When a cubic TlBr(100)/tetragonal MgH2(100) stack is calculated with r²SCAN+rVV10 with HSE06 band edges, the valence offset (film less substrate) is 2.34 eV and the conduction offset (film less substrate) is -0.694 eV. When a monoclinic Cu2SiS3(010)/cubic PbTe(110) stack is calculated with r²SCAN+rVV10 with HSE06 band edges, the valence offset (film less substrate) is -0.378 eV and the conduction offset (film less substrate) is 1.74 eV. We ran r²SCAN+rVV10 on the hexagonal Ba4Ta2O9(0001)/hexagonal GdInO3(11-20) interface and found that its work of separation is 0.795 J/m², its shortest distance across is 2.15 Å and its interface dipole is -2.31 eV. When Sr2MgTeO6 (C2/m) is calculated with r2SCAN, the volume is 12.4 Å³/atom.